When RbSr2BiO5 (Immm) is calculated with HSE, the formation enthalpy is -1.91 eV/atom.

When Ba2CaTaO6 (C2/m) is calculated with TPSS (remark: doubtful: it includes the strain energy of another functional's geometry), the formation enthalpy is -2.85 eV/atom.

When Rh2Ga2Ge (P-3m1) is calculated with MACE-MPA-0 (machine-learned potential), the formation enthalpy is -0.53 eV/atom.

When rhombohedral RuCo6 (R-3m) is calculated with PET-OMat-S (machine-learned potential), the formation enthalpy is 0.10 eV/atom.

We ran HSE on tetragonal YScAgCu (P4mm) (remark: doubtful: it includes the strain energy of another functional's geometry) and found that its formation enthalpy is -0.27 eV/atom.

We ran GGA-PBEsol on rhombohedral MgHg2ZnTe4 (R3m) and found that its formation enthalpy is -0.36 eV/atom.

When orthorhombic Pb4Mg2Ge2SeS7 (Fmm2) is calculated with PET-OMat-S (machine-learned potential), the formation enthalpy is -0.62 eV/atom.

We ran GGA-PBEsol on cubic KAt (Fm-3m) and found that its formation enthalpy is -1.43 eV/atom.

We ran SG4 on tetragonal Zr5Zn4Ga (P4/mmm) (remark: doubtful: it includes the strain energy of another functional's geometry) and found that its formation enthalpy is -0.34 eV/atom.

When tetragonal TiCuGeSi (P4/nmm) is calculated with r²SCAN, the formation enthalpy is -0.39 eV/atom.

We ran r²SCAN on HfZr2TiSi4O16 (P-4m2) and found that its formation enthalpy is -3.38 eV/atom.

We ran PET-OMat-S (machine-learned potential) on tetragonal Pb10Mg2Te3Se6S3 (I4/mmm) and found that its formation enthalpy is -0.57 eV/atom.

When wurtz-stannite Cu2CdSiS4 is calculated with GGA-PBEsol, the formation enthalpy is -0.55 eV/atom.

When rhombohedral Ba4Pd4Li3AgZn4 (R3m) is calculated with PET-OMat-S (machine-learned potential), the formation enthalpy is -0.41 eV/atom.

When Fr2PdBr6 (Fm-3m) is calculated with PET-MAD-S 1.6+D3(BJ) (machine-learned potential), the formation enthalpy is -1.36 eV/atom.

Experiment gives ZnGeAs2 (I-42d) a formation enthalpy of -73.2 kJ/mol. We ran GGA-PBEsol on chalcopyrite ZnGeAs2 and found that its formation enthalpy is -0.13 eV/atom.

When tetragonal MgSc3In2 (P4/mmm) is calculated with r²SCAN, the formation enthalpy is -0.41 eV/atom.

When hexagonal Pd6SnSb2 (P-62m) is calculated with GGA-PBEsol, the formation enthalpy is -0.49 eV/atom.

We ran r2SCAN+rVV10 on hexagonal CoIn6Bi2 (P-62m) and found that its formation enthalpy is 0.08 eV/atom.

When Mo2CoRh5 (Amm2) is calculated with r²SCAN (remark: doubtful: it includes the strain energy of another functional's geometry), the formation enthalpy is -0.20 eV/atom.

We ran HSE on monoclinic MnFeCo3PtNi2 (P2/m) and found that its formation enthalpy is -0.30 eV/atom.

We ran MACE-MPA-0+D3(BJ) (machine-learned potential) on tetragonal TiPtO4 (I41md) and found that its formation enthalpy is -1.91 eV/atom.

When InGa2AlO6 (R-3) is calculated with r2SCAN+D4, the formation enthalpy is -2.28 eV/atom.

We ran PET-OMAD-S (machine-learned potential) on VRuAg2 (P4/nmm) and found that its formation enthalpy is -0.03 eV/atom.

We ran GGA-PBEsol on rhombohedral BaCuZn2 (R3m) and found that its formation enthalpy is -0.15 eV/atom.

When Sc5AuAl4 (P4/mmm) is calculated with r2SCAN+SOC (remark: doubtful: it includes the strain energy of another functional's geometry), the formation enthalpy is -0.57 eV/atom.

When monoclinic Pb4SnSSe4 (C2/m) is calculated with PET-OMAD-S (machine-learned potential), the formation enthalpy is -0.51 eV/atom.

We ran HSE on Ti2Pt6Cu3Ag (Cm) and found that its formation enthalpy is -0.61 eV/atom.

We ran MACE-MPA-0 (machine-learned potential) on hexagonal ZrNi3Ge2 (P63/mmc) and found that its formation enthalpy is -0.54 eV/atom.

We ran r²SCAN on WAl (P4/nmm) and found that its formation enthalpy is -0.12 eV/atom.

We ran r²SCAN on tetragonal MgLaPd2Zn (I-4m2) and found that its formation enthalpy is -0.68 eV/atom.

When Ta3NbB4 (Pm-3m) is calculated with LAK (remark: doubtful: it includes the strain energy of another functional's geometry), the formation enthalpy is -0.68 eV/atom.